| crystal | space group | system | functional | remark | magnetic moment [μB/atom] |
|---|---|---|---|---|---|
| InCuRbF6 | P312 | - | rSCAN | - | 0.11 |
| Nb3TiS4Se4 | P3m1 | under 4.5 GPa | HSE06+D3(BJ) | - | 0.22 |
| FeCs3Se4 | I4/mmm | - | SCAN+rVV10 | not the ground state | 0.62 |
| CrNa3H6 | C2/m | -1.5% equibiaxial strain in (001), other strain components zero | DFT-r2SCAN | - | 0.30 |
| RhMnSe4 | C2/m | - | SOGGA | - | 0.45 |
| RuCa4O6 | R-3c | under uniaxial strain of -2.4% in the [0001] direction, other dimensions fixed | DFT-r2SCAN | - | 0.18 |
| Ni6CoFe | Cmcm | (010) biaxial strain, ε = +0.5% | DFT-HSE06 | - | 1.19 |
| CoFeMn2C4 | I-4 | - | SOGGA | - | 0.12 |
| In2AgMnTe4 | I-42m | (001) biaxial strain, ε = +3% | DFT-PBEsol | - | 0.52 |
| In3Rh2Fe | P4/mmm | - | DFT-r2SCAN | not the ground state | 0.41 |
| MnFeCo2Ni | Fmm2 | +2.4% biaxial strain in the (001) plane | DFT-PBEsol | - | 1.52 |
| CoInAlSe4 | I-4 | - | DFT-r2SCAN | - | 0.43 |
| Ni5PtFe2 | Cmmm | (001) biaxial strain, ε = +1.5% | DFT-r2SCAN | - | 1.31 |
| Fe12Al3Ga | Imm2 | spins alternating (010) planes | DFT-r2SCAN | - | 0.03 |
| RuPbO3 | Pnma | under 6 GPa | DFT-HSE06 | - | 0.40 |
| MnGaO3 | P63/mmc | - | DFT-PBEsol | - | 0.80 |